| compound | symmetry | case | lab value | theory | remark | result |
|---|---|---|---|---|---|---|
| K4BeN2 (potassium beryllium nitride) | R-3m | - | - | r²SCAN+rVV10 | - | magnetic moment 0.00 μB per atom |
| LaIrH6 (lanthanum iridium hydride) | R-3m | - | - | HSE | - | calculated minimum direct energy gap 3.30 eV; bandgap calculated with spin–orbit coupling (SOC) 3.13 eV |
| NaPd2H2 (sodium palladium hydride) | P-3m1 | temperature: 300 | - | PET-MAD, anharmonic (SCPH), static frequency at 300 K (on a structure that the potential relaxed and DFT didn't) | - | static-limit frequency of the softest q = 0 optical phonon at 300 K from SCPH with a machine-learned force field 53 cm-1 |
| Lu3RhO6 (lutetium rhodium oxide) | R-3 | - | - | r²SCAN | - | magnetic moment 0.00 μB per atom |
| bixbyite-type Al2O3 | - | - | Al2O3 (α, R-3c): formation enthalpy = -1675.7 kJ/mol, or -3.4735 eV/atom | HSE | - | formation energy -3.12 eV per atom |
| CoO2 (cobalt oxide) | I41/amd | - | - | r²SCAN+U | - | site magnetic moment (max.) 1.01 μB; magnetization 0.00 T; ferromagnetic stabilization energy relative to the lowest competing magnetic order -7 meV per magnetic atom |
| Sc3AlO (scandium aluminum oxide) | Pm-3m | - | - | GGA-PBE | - | magnetic moment 0.00 μB per atom |
| KV8O20 (potassium vanadium oxide) | Pmm2 | - | - | r²SCAN+U | the magnetic order is undecided | site magnetic moment (max.) 0.22 μB; magnetization 0.03 T; abs((N_↑ − N_↓)/(N_↑ + N_↓)) at EF 89 %; ferromagnetic stabilization energy relative to the lowest competing magnetic order 0.0 meV per magnetic atom |
| LaGdAu2Ge2 (lanthanum gadolinium gold germanide) | P3m1 | - | - | r²SCAN | - | site magnetic moment (max.) 7.07 μB; magnetization 0.00 T; abs((N_↑ − N_↓)/(N_↑ + N_↓)) at EF 0.0 %; ferromagnetic stabilization energy relative to the lowest competing magnetic order -1.2 meV per magnetic atom |
| CsSrCrF5 (cesium strontium chromium fluoride) | I4/mmm | - | - | r²SCAN+U+rVV10 | - | site magnetic moment (max.) 2.81 μB; magnetization 0.00 T; ferromagnetic stabilization energy relative to the lowest competing magnetic order -100 meV per magnetic atom |
| TlCdI3 (thallium cadmium iodide) | Pnma | - | - | r²SCAN+rVV10 | - | average volume per atom 36.0 Å³ per atom |
| zinc-blende AlP | - | - | density = 2.4 g/cm³ (cubic, 300 K), cohesive energy = 4.26 eV per atom (bulk 3D crystal) | r²SCAN+rVV10 | - | theoretical density 2.35 g/cc; energy above the convex hull of competing phases -561 meV/atom; cohesion energy 4.37 eV per atom |
| half-Heusler NbRuSb | F-43m | - | - | r²SCAN+rVV10 | - | magnetic moment 0.00 μB per atom |
| Re2Se3S | P-1 | - | - | r²SCAN+rVV10 | - | energy above the convex hull of competing phases 25 meV/atom; cohesion energy 5.03 eV per atom |
| LaBe2H7 (lanthanum beryllium hydride) | P21 | - | - | r²SCAN | - | energy above the convex hull of competing phases 36 meV/atom |
| CaNi2Zn3 intermetallic | P6/mmm | - | - | r²SCAN | - | formation energy -0.29 eV per atom |
| LiCr2VO6 (lithium chromium vanadium oxide) | R3 | - | - | GGA-PBE | - | magnetic moment 0.00 μB per atom |
| ScCoAl | R-3m | - | - | r²SCAN | - | theoretical density 4.61 g/cc; energy above the convex hull of competing phases 73 meV/atom; cohesion energy 4.52 eV per atom; N(EF) 0.61 per eV per atom |
| PtPoO4 | P21/c | - | - | r²SCAN+rVV10 | - | theoretical density 10.83 g/cc; energy above the convex hull of competing phases 3 meV/atom; cohesion energy 4.24 eV per atom |
| ThRhBi intermetallic | F-43m | - | - | r²SCAN+rVV10 | - | formation energy -0.96 eV per atom |
| TlSrScF6 | F-43m | - | - | r²SCAN0 | - | formation energy -3.79 eV per atom |
| NaBiTi2O6 (sodium bismuth titanium oxide) | P4mm | - | Na0.5Bi0.5TiO3 (alloy, rhombohedral perovskite, R3c): density = 6.01 g/cm³ (ceramic, X-ray density, powder XRD Rietveld) | r²SCAN | - | theoretical density 5.58 g/cc; energy above the convex hull of competing phases 14 meV/atom; cohesion energy 5.61 eV per atom |
| Cs2Si2S5 | I-42m | - | - | r²SCAN+rVV10 | - | theoretical density 2.68 g/cc; energy above the convex hull of competing phases 23 meV/atom; cohesion energy 4.14 eV per atom |
| Fe3VO6 (iron vanadium oxide) | R3 | - | - | r²SCAN+U | - | theoretical density 5.15 g/cc; energy above the convex hull of competing phases 8 meV/atom |